{"compound": "C vacancy near the interface of SiO2 on 4H-SiC(1-100)", "system": "at a depth of 5.6 Å in the 4H-SiC from interface 1, site bound to 4 Si", "method": "HSE06 hybrid DFT", "remark": "one site in one model", "total spin magnetic moment (q = +1) [μB]": 1, "nearest Si–Si spacing across the vacancy for q = +1 [Å]": 2.90, "highest Hirshfeld atomic spin density, on Si, q = +1 [μB]": 0.28}
{"compound": "V_O + NH complex near the a-SiO2/a-InGaZnO4 interface", "system": "6.4 Å from interface 1 on the amorphous InGaZnO4 side", "method": "HSE06 hybrid DFT", "remark": "one site in one model; the passivant doesn't stay bonded at the defect", "total spin magnetic moment (q = +3) [μB]": 1, "highest Hirshfeld atomic spin density, on N, q = +3 [μB]": 0.61}
{"compound": "near-interfacial V_O defect with one N atom added, a-Al2O3 on a-InGaZnO4", "system": "6.4 Å from interface 1 on the amorphous InGaZnO4 side", "method": "HSE06 hybrid DFT", "remark": "one site in one model", "total spin magnetic moment (q = +3) [μB]": 2, "minimum bond length at the N atom (N–O bond), charge state +3 [Å]": 1.225, "IAO atomic charge of N for the defect in charge state +3 [e]": -0.26, "highest Hirshfeld atomic spin density, on N, q = +3 [μB]": 1.01}
{"compound": "Cl on S's site with added H near the interface of amorphous HfO2 on monolayer MoS2", "system": "1.3 Å from interface 1, on the MoS2 monolayer side", "method": "HSE06+D3(BJ)", "remark": "one site in one model", "total spin magnetic moment (q = 0) [μB]": 2, "highest Hirshfeld atomic spin density, on Mo, q = 0 [μB]": 0.76}
{"compound": "near-interface oxygen vacancy in a-HfO2/a-In3GaZn2O8", "system": "4.0 Å from interface 1 in a-In3GaZn2O8, coordinated by 3 In and 1 Zn", "method": "HSE06 hybrid DFT", "remark": "one site in one model; the defect moves or rebonds away from this site", "total spin magnetic moment (q = +2) [μB]": 0.00, "nearest In–In spacing across the vacancy for q = +2 [Å]": 3.13}
{"compound": "Si dangling bond (backed by three O) with added H near the interface of SiO2 on Si(001) (model 3)", "system": "3.6 Å from interface 2 on the amorphous SiO2 side", "method": "HSE06 hybrid DFT", "remark": "one site in one model", "total spin magnetic moment (q = 0) [μB]": 0.00}
{"compound": "HfO2/Si(001) interface with a nearby oxygen vacancy", "system": "4.2 Å inside the a-HfO2 layer, measured from interface 2 at the lower Si (001) face, site with 3 Hf neighbours", "method": "HSE06 hybrid DFT", "remark": "one site in one model", "total spin magnetic moment (q = 0) [μB]": 0.00, "nearest Hf–Hf spacing across the vacancy for q = 0 [Å]": 3.31}
{"compound": "a regular As-As bond with added F near the interface of Al2O3 on As-terminated In0.5Ga0.5As(001)", "system": "1.2 Å into the In0.5Ga0.5As from interface 1, the upper As-terminated (001) face of In0.5Ga0.5As against Al2O3", "method": "HSE06 hybrid DFT", "remark": "one site in one model; the passivant doesn't stay bonded at the defect", "total spin magnetic moment (q = 0) [μB]": 1, "minimum bond length at the F atom (F–Al bond), charge state 0 [Å]": 1.812, "IAO atomic charge of F for the defect in charge state 0 [e]": -0.51, "highest Hirshfeld atomic spin density, on As, q = 0 [μB]": 0.63}